Calculated properties

a (111) superlattice of perovskite SrTiO3 and CaTiO3, 2 and 2 cation planes in turn, stress-free by r2SCAN+rVV10 (remark: not checked against measurements) => energy relative to 0.5 perovskite SrTiO3 + 0.5 perovskite CaTiO3 70.0 meV per formula unit